First-principles data

* SrCaIr2 (Pmc21): PET-OMAD-S (machine-learned potential) volume 25.6 Å³ per atom
* In8TeSeS2 (Pmm2), 1 + 1 superlattice: DFT-PBEsol formation energy -0.26 eV per atom
* GaAgSeS (P$\bar{4}$m2, #115), 2/2 SL: DFT (r2SCAN) volume 23.1 Å³ per atom
* WSTe, freestanding sheet, parallel bilayer, S-on-W stacking: HSE06@PBE calculated smallest direct gap 1.011 eV
* NpAlGa (P6/mmm), 2 + 2 superlattice: DFT (LDA) density of states within about 0.4 eV of the Fermi level 1.776 states/eV per atom, spin polarisation near the Fermi level 28.37 %, largest spin moment on one atom 3.446 μB
* CoFeLa$_4$Ba$_2$ (R3m, #160), 1/1 SL: WC density of states within about 0.4 eV of the Fermi level 1.127 states/eV per atom
* PdPtMo (Imm2, #44): DFT-PBEsol density of states within about 0.4 eV of the Fermi level 0.620 states/eV per atom
* Cu2CrSbTe4 (R-3m), 1 + 1 superlattice: hybrid DFT (HSE06) largest spin moment on one atom 3.381 μB
* Ag$_2$Pd$_3$Sb (Cmmm, #65): DFT (r2SCAN) lattice constant a 4.352 Å, lattice constant b 12.90 Å, lattice constant c 3.590 Å, density 10.82 g/cm³, mean distance to the nearest neighbour 2.752 Å, mean distance from Ag to its 12 nearest neighbours 2.903 Å
* NiTiGeSi (Pm, #6): SevenNet-0 (machine-learned potential) formation energy -0.48 eV per atom
* Zr4RhFe (I422): DFT-PBEsol density of states within about 0.4 eV of the Fermi level 1.169 states/eV per atom
* Ta3Zn (Pm-3n): MS-B86bl (remark: doubtful: it includes the strain energy of another functional's geometry) formation energy 0.09 eV per atom
* Ga$_2$ZnIr$_4$Fe (P4/mmm, #123): hybrid DFT (HSE06) calculated band gap 0.00 eV
* PbFCl-type NdSeF: DFT-PBEsol largest spin moment on one atom 2.901 μB
* NbInO$_4$ (P2$_1$2$_1$2, #18): RPA@r2SCAN formation energy -2.35 eV per atom
* Al$_2$Ni$_2$Pd$_2$TiHf (P$\bar{4}$m2, #115), 1/1 SL: DFT (r2SCAN) calculated band gap 0.00 eV
* AlPd$_2$ (I4/mcm, #140): hybrid DFT (HSE06) volume 14.8 Å³ per atom
* rock-salt HgS (Fm-3m): WC density of states within about 0.4 eV of the Fermi level 0.413 states/eV per atom
* CuLiSrO$_2$ (Imma, #74), 1/1 SL: hybrid DFT (HSE06) mean distance from Li to its 2 nearest neighbours 1.821 Å
* MgPtAl (P63/mmc): BEEF-vdW volume 16.5 Å³ per atom
* CuSrGe$_2$ (Cmcm, #63): PET-MAD-S 1.6 (machine-learned potential) bulk modulus 67 GPa
* IrCoTa (Pmma, #51), 2/2 SL: DFT (r2SCAN) mean distance from Co to its 12 nearest neighbours 2.659 Å
* InCl (Fm$\bar{3}$m, #225): DFT (LDA) formation energy -0.83 eV per atom; vs observed: InCl (P213): formation enthalpy = -44.6 kcal/mol, or -0.967 eV/atom (single crystal, 298 K)
* ordered Ba0.5Sr0.5FeCoP2 (C222), 2/2 SL: SOGGA volume 16.3 Å³ per atom